Q: What does DFT-r2SCAN give for trigonal ScMgHf in P-3m1, no. 164?
A: The V/N is 23 A^3/atom.

Task: estimate the r²SCAN+U result for α-NaFeO2 in R-3m.
Answer: computed electronic band gap 1.9 eV

Q: What does golden rule with model ε(q) on k·p from HSE with spin-orbit coupling, exact exchange interpolated by composition give for GaIn3As3P at −1.2% strain?
A: The log10 of the direct eeh Auger coefficient is -29.80 cm⁶/s.

Q: What does DFT-r2SCAN give for cubic Li2PdH6 in Fm-3m, no. 225?
A: The net spin moment is 0.0 μB per atom.

Task: estimate the DFT code (PBEsol) result for Si: silicon with 5 H added, structure 238e37.
Answer: relative energy (starting structure = 0) 1.87 eV

Task: estimate the HSE (33% exact exchange) defect energies in mass action result for zinc-doped GaSb with a dopant concentration of 10^18.87 cm⁻³, grown at 400 °C and anion share 0.6 (remark: in holes, at the solubility limit).
Answer: log10 of the maximum achievable doping in cm⁻³ 20.28

Q: What does DFT-HSE06 give for rhombohedral K4Ca(CN2)3 in R-3m, no. 166?
A: The heat of formation is -0.6 eV atom⁻¹.

Q: What does VASP (PBEsol) give for W Σ5(210) grain boundary with two C atoms?
A: The grain boundary formation energy is -1.99 J/m², the W_sep is 5.63 J/m² and the grain boundary expansion is 0.557 angstrom.